Computed values

r²SCAN gives Ba₃CeSn₂O₉ [P3̄m1] a 5s-projected electron count per Sn site in the occupied bands of 0.7, a DOS-weighted average of E − E_VBM over occupied Sn 5s states of -6.04 eV, a 5p-projected electron count per Sn site in the occupied bands of 0.9, a DOS-weighted average of E − E_VBM over occupied Sn 5p states of -3.35 eV, a 2p-projected electron count per O site in the occupied bands of 5.1 and a DOS-weighted average of E − E_VBM over occupied O 2p states of -1.51 eV. r²SCAN gives Hf₂TaRu₅Si₂ [P4/mbm] a 3p-projected electron count per Si site in the occupied bands of 2.7 and a centre of gravity of the occupied Si 3p states with respect to the Fermi energy of -5.01 eV. r²SCAN+U predicts that BaHoCo₄O₇ [Cmc2₁] has a 2p-projected electron count per O site in the occupied bands of 5.2 and a DOS-weighted average of E − E_VBM over occupied O 2p states of -3.24 eV. r²SCAN gives CaBiTiO₅ [P2₁/c] a 6s-projected electron count per Bi site in the occupied bands of 1.4, a centre of gravity of the occupied Bi 6s states with respect to the Fermi energy of -8.70 eV, a 6p-projected electron count per Bi site in the occupied bands of 1.2, a centre of gravity of the occupied Bi 6p states with respect to the Fermi energy of -4.53 eV, a 3d-projected electron count per Ti site in the occupied bands of 2.0 and a centre of gravity of the occupied Ti 3d states with respect to the Fermi energy of -3.43 eV. r²SCAN+U predicts that FeNbMoO₆ [P4₂nm] has a 2p-projected electron count per O site in the occupied bands of 4.9 and a DOS-weighted average of E − E_VBM over occupied O 2p states of -4.13 eV. r²SCAN predicts that Ti₄NiInN₂ [P6̄m2] has a 3d-projected electron count per Ti site in the occupied bands of 2.7, a centre of gravity of the occupied Ti 3d states with respect to the Fermi energy of -2.45 eV, a 3d-projected electron count per Ni site in the occupied bands of 8.8, a centre of gravity of the occupied Ni 3d states with respect to the Fermi energy of -2.00 eV, a 5s-projected electron count per In site in the occupied bands of 1.1 and a centre of gravity of the occupied In 5s states with respect to the Fermi energy of -5.94 eV. r²SCAN+U predicts that RbPuIrO₆ [C2/m] has a 4p-projected electron count per Rb site in the occupied bands of 6.0, a centre of gravity of the occupied Rb 4p states with respect to the Fermi energy of -10.28 eV, a 6d-projected electron count per Pu site in the occupied bands of 1.5, a centre of gravity of the occupied Pu 6d states with respect to the Fermi energy of -4.17 eV, a 5f-projected electron count per Pu site in the occupied bands of 4.8 and a centre of gravity of the occupied Pu 5f states with respect to the Fermi energy of -1.99 eV. r²SCAN+rVV10 gives Sr₃AlAs₃ [Cmce] a 3p-projected electron count per Al site in the occupied bands of 2.0, a 4s-projected electron count per As site in the occupied bands of 1.7, a DOS-weighted average of E − E_VBM over occupied As 4s states of -9.71 eV, a 4p-projected electron count per As site in the occupied bands of 4.6 and a DOS-weighted average of E − E_VBM over occupied As 4p states of -1.42 eV. r²SCAN predicts that Li₄YPu₃S₈ [R3̄m] has a 4d-projected electron count per Y site in the occupied bands of 1.7, a 6d-projected electron count per Pu site in the occupied bands of 2.1, a 5f-projected electron count per Pu site in the occupied bands of 5.3, a DOS-weighted average of E − E_VBM over occupied Pu 5f states of -0.72 eV, a 3p-projected electron count per S site in the occupied bands of 4.7 and a DOS-weighted average of E − E_VBM over occupied S 3p states of -3.06 eV. r²SCAN+rVV10 predicts that C₁₇H₁₀BrNO₄ [P2₁] has a 2p-projected electron count per C site in the occupied bands of 2.7, a DOS-weighted average of E − E_VBM over occupied C 2p states of -4.68 eV, a 1s-projected electron count per H site in the occupied bands of 0.7, a DOS-weighted average of E − E_VBM over occupied H 1s states of -5.66 eV, a 2p-projected electron count per O site in the occupied bands of 4.4 and a DOS-weighted average of E − E_VBM over occupied O 2p states of -3.55 eV. r²SCAN gives Ca₂ScGaS₅ [Cmc2₁] a 3d-projected electron count per Sc site in the occupied bands of 1.6, a 4s-projected electron count per Ga site in the occupied bands of 0.9, a DOS-weighted average of E − E_VBM over occupied Ga 4s states of -7.77 eV, a 4p-projected electron count per Ga site in the occupied bands of 1.8, a 3p-projected electron count per S site in the occupied bands of 5.0 and a DOS-weighted average of E − E_VBM over occupied S 3p states of -1.98 eV. r²SCAN gives La₂Rh₃IrSi₄ [P4̄m2] a 5d-projected electron count per Ir site in the occupied bands of 8.0, a centre of gravity of the occupied Ir 5d states with respect to the Fermi energy of -3.73 eV, a 3p-projected electron count per Si site in the occupied bands of 2.7 and a centre of gravity of the occupied Si 3p states with respect to the Fermi energy of -3.91 eV. r²SCAN predicts that Li2BaV2O7 [R32] has a 5p-projected electron count per Ba site in the occupied bands of 6.0, a DOS-weighted average of E − E_VBM over occupied Ba 5p states of -9.78 eV, a 3d-projected electron count per V site in the occupied bands of 2.9, a DOS-weighted average of E − E_VBM over occupied V 3d states of -2.67 eV, a 2p-projected electron count per O site in the occupied bands of 5.0 and a DOS-weighted average of E − E_VBM over occupied O 2p states of -1.61 eV. r²SCAN gives YMg₂Pt₄Al [R3̄m] a 4d-projected electron count per Y site in the occupied bands of 2.1, a centre of gravity of the occupied Y 4d states with respect to the Fermi energy of -2.80 eV, a 5d-projected electron count per Pt site in the occupied bands of 9.2, a centre of gravity of the occupied Pt 5d states with respect to the Fermi energy of -3.40 eV, a 3p-projected electron count per Al site in the occupied bands of 2.4 and a centre of gravity of the occupied Al 3p states with respect to the Fermi energy of -4.49 eV. r²SCAN+U gives PbInNpBr6 [P-31c] a 6s-projected electron count per Pb site in the occupied bands of 2.0, a DOS-weighted average of E − E_VBM over occupied Pb 6s states of -7.26 eV, a 6p-projected electron count per Pb site in the occupied bands of 1.3, a 5s-projected electron count per In site in the occupied bands of 2.0, a DOS-weighted average of E − E_VBM over occupied In 5s states of -2.57 eV and a 5p-projected electron count per In site in the occupied bands of 0.7. r²SCAN predicts that double perovskite K₂LiInF₆ has a 3p-projected electron count per K site in the occupied bands of 6.0, a DOS-weighted average of E − E_VBM over occupied K 3p states of -9.37 eV, a 5s-projected electron count per In site in the occupied bands of 0.4, a DOS-weighted average of E − E_VBM over occupied In 5s states of -3.74 eV, a 5p-projected electron count per In site in the occupied bands of 0.6 and a DOS-weighted average of E − E_VBM over occupied In 5p states of -2.06 eV. r²SCAN gives Ti₄NbNi₅Sn₅ [R3m] a 5s-projected electron count per Sn site in the occupied bands of 1.4, a centre of gravity of the occupied Sn 5s states with respect to the Fermi energy of -8.57 eV, a 5p-projected electron count per Sn site in the occupied bands of 3.2 and a centre of gravity of the occupied Sn 5p states with respect to the Fermi energy of -3.51 eV. r²SCAN gives CsKPoO₃ [P3̄m1] a 5p-projected electron count per Cs site in the occupied bands of 5.9, a DOS-weighted average of E − E_VBM over occupied Cs 5p states of -6.77 eV, a 3p-projected electron count per K site in the occupied bands of 6.0, a DOS-weighted average of E − E_VBM over occupied K 3p states of -11.39 eV, a 6p-projected electron count per Po site in the occupied bands of 2.1 and a DOS-weighted average of E − E_VBM over occupied Po 6p states of -3.01 eV. r²SCAN predicts that Ca2Ir3AgSn4 [P-4m2] has a 5d-projected electron count per Ir site in the occupied bands of 8.3, a centre of gravity of the occupied Ir 5d states with respect to the Fermi energy of -2.49 eV, a 4d-projected electron count per Ag site in the occupied bands of 9.8, a centre of gravity of the occupied Ag 4d states with respect to the Fermi energy of -5.57 eV, a 5s-projected electron count per Sn site in the occupied bands of 1.5 and a centre of gravity of the occupied Sn 5s states with respect to the Fermi energy of -7.99 eV. r²SCAN predicts that Ti₅Ag [Cmmm] has a 3d-projected electron count per Ti site in the occupied bands of 2.9, a centre of gravity of the occupied Ti 3d states with respect to the Fermi energy of -1.13 eV, a 4d-projected electron count per Ag site in the occupied bands of 9.7 and a centre of gravity of the occupied Ag 4d states with respect to the Fermi energy of -5.24 eV. r²SCAN gives Y₂NiPtC [P4/mmm] a 4d-projected electron count per Y site in the occupied bands of 2.0, a centre of gravity of the occupied Y 4d states with respect to the Fermi energy of -2.89 eV, a 3d-projected electron count per Ni site in the occupied bands of 8.7, a centre of gravity of the occupied Ni 3d states with respect to the Fermi energy of -2.52 eV, a 5d-projected electron count per Pt site in the occupied bands of 9.1 and a centre of gravity of the occupied Pt 5d states with respect to the Fermi energy of -3.15 eV. r²SCAN predicts that FrRbSnO3 [C2/c] has a 4p-projected electron count per Rb site in the occupied bands of 6.0, a DOS-weighted average of E − E_VBM over occupied Rb 4p states of -9.81 eV, a 5s-projected electron count per Sn site in the occupied bands of 0.7, a DOS-weighted average of E − E_VBM over occupied Sn 5s states of -5.68 eV, a 5p-projected electron count per Sn site in the occupied bands of 1.0 and a DOS-weighted average of E − E_VBM over occupied Sn 5p states of -3.00 eV. r²SCAN gives LaMg3In2 [Immm] a 5d-projected electron count per La site in the occupied bands of 2.5, a centre of gravity of the occupied La 5d states with respect to the Fermi energy of -1.95 eV, a 4f-projected electron count per La site in the occupied bands of 0.1, a centre of gravity of the occupied La 4f states with respect to the Fermi energy of -1.26 eV, a 5s-projected electron count per In site in the occupied bands of 1.4 and a centre of gravity of the occupied In 5s states with respect to the Fermi energy of -5.95 eV. r²SCAN+U gives SrPuRuO₆ [P3̄1c] a 2p-projected electron count per O site in the occupied bands of 4.8 and a DOS-weighted average of E − E_VBM over occupied O 2p states of -2.78 eV.